First-principles data

DFT (r2SCAN) run on amorphous In-Ga-Zn oxide (In:Ga:Zn = 3:1:1), In atom (neighbours O at 2.11, 2.14, 2.16, 2.21, 2.28 and 2.44 Å; nearest metal Ga at 3.15 Å; 3.12 Å from the defect) at interstitial H (charge +1; as a hydroxyl; nearest metals Zn at 2.2 Å, In at 2.4 Å, In at 2.6 Å, Ga at 2.6 Å and In at 2.9 Å) (remark: not checked against measurements; a learned potential made the glass; without the cell's charged background, about 0.2 eV higher per unit of positive charge; with the core hole its sign may differ) finished: In 1s BE shift (initial state only) vs. mean In BE of the defect-free film = 0.24 eV, ΔEB(In 1s, initial state) with respect to the same site in the defect-free cell = 0.46 eV